Formula & Symmetry & Case & Theory & Remark & ⁹¹Zr isotropic hyperfine coupling constant [MHz] \\
\hline
monoclinic zirconia & P21/c & Ga(Zr) defect, charge +2, spin 3/2, about C1 symmetry, nucleus: Zr with 7 O at 2.02 to 2.29 Å, 2.29 Å from the atom with the most spin & DD-PBE0 on HSE06 geometries & a lower, rearranged state exists; the isotropic part is numerically unsure by about 3 MHz; the isotropic part lacks core polarization & 5.79 \\
ordered Hf0.5Zr0.5O2 & Pc & Al(Zr)–N(O) pair, polar orthorhombic phase, Hf and Zr in alternate (001) planes, charge -1, spin 1/2, on the O site with 1 Hf and 2 Zr at a mean 2.11 Å, about C1 symmetry, nucleus: Zr with 6 O at 2.02 to 2.35 Å and 1 N at 2.25 Å, 2.25 Å from the atom with the most spin & r²SCAN on HSE06 geometries & the isotropic part is numerically unsure by about 3 MHz; the isotropic part lacks core polarization; in a test radical the isotropic part was over 25% off the all-electron value & 11.3 \\